Simulation summary

Q: What does DFT-LDA give for the (100) surface of LaPdGa3 in I-4m2 (8.5 Å film)?
A: The average DOS within approximately ±0.2 eV of the Fermi level is 0.423 states/eV per atom.